DD-PBE0 on HSE06 geometries gives a nitrogen atom occupying an oxygen lattice site (N_{O}) in alpha-aluminum oxide (R-3c, rhombohedral) (charge state 0, total spin 1/2, approximate point group C2) an integrated spin density summed over all Al sites of 0.03 electrons, an integrated spin density summed over all N sites of 0.83 electrons and an integrated spin density summed over all O sites of 0.14 electrons.

PBEsol on HSE06 geometries predicts that interstitial Al in wurtzite AlN (P63mc) (charge +2, spin 1/2, about C3v symmetry) (remark: this charge is never the stable one) has an integrated spin density summed over all Al sites of 0.59 electrons and an integrated spin density summed over all N sites of 0.41 electrons.